Q: What does RPBE give for Cl on Al's site in Al3Y [P63/mmc] (remark: not checked against measurements)?
A: The formation energy above that of the most favorable Cl site, at the Al-rich extreme where the formation energy of a native defect falls to zero is 0.17 eV.